Computed values

crystal & symmetry & system & theory & remark & result & experiment \\
\hline
Li4FeAl3O8 & R-3m & - & PBE+U & - & maximum site-projected spin moment 4.270 μB & - \\
monoclinic Mn$_2$VMoO$_8$ & C2/m, monoclinic & - & PBE+U & - & maximum site-projected spin moment 4.410 μB & - \\
tetragonal ScCuCr$_2$S$_4$ & P4/mmm, tetragonal & - & hybrid DFT (HSE06) & - & maximum site-projected spin moment 2.482 μB & - \\
tetragonal HfNbZrTiO$_8$ & I$\bar{4}$, tetragonal & - & DFT (PBE) & - & maximum site-projected spin moment 0.396 μB & - \\
NiClI & - & 2D sheet & PBE+U & - & maximum site-projected spin moment 1.724 μB & - \\
trigonal MnAs$_2$O$_6$ & P$\bar{3}$1m, trigonal & - & LDA+U & - & maximum site-projected spin moment 4.318 μB & - \\
PrHg2 & P6/mmm & - & DFT (PBE) & not the ground state & maximum site-projected spin moment 2.208 μB & - \\
orthorhombic Li$_2$ZnCoF$_7$ & Imma, orthorhombic & - & DFT (r2SCAN) & - & maximum site-projected spin moment 3.200 μB & - \\
orthorhombic CsCaMnO$_3$ & Cmce, orthorhombic & - & PBE+U & - & maximum site-projected spin moment 3.840 μB & - \\
trigonal K$_2$LiFeF$_6$ & P$\bar{3}$m1, trigonal & - & DFT (PBE) & - & maximum site-projected spin moment 3.897 μB & - \\
Cr2O3 & R-3c & +1% biaxial strain in the (10-10) plane & r²SCAN+rVV10 & - & maximum site-projected spin moment 2.799 μB & unstrained Cr2O3 (R-3c): ordered moment = 2.8 μB (for Cr, 4.2 K) \\
CdNiCl4 & C2/m & +2.4% uniaxial strain along [010], other dimensions held & r²SCAN+rVV10 & - & maximum site-projected spin moment 1.627 μB & - \\
Na3Ag2NiO4 & Pmn21 & - & DFT (r2SCAN) & - & maximum site-projected spin moment 1.870 μB & - \\
La4Al3FeO12 & Im-3m & +1.2% biaxial strain in the (001) plane & DFT (PBE) & - & maximum site-projected spin moment 0.894 μB; E$_{strain}$ 2.196 meV per atom; average in-plane stress (σ$_{xx}$ + σ$_{yy}$)/2 (tensile > 0) 3.663 GPa & - \\
hexagonal Sr$_3$B$_2$Mn$_3$O$_{12}$ & P$\bar{6}$2m, hexagonal & - & DFT (r2SCAN) & - & maximum site-projected spin moment 2.920 μB & - \\
cubic dicobalt silicide & Fm$\bar{3}$m, cubic & spin-polarized, FM & DFT (LDA) & - & maximum site-projected spin moment 0.236 μB & - \\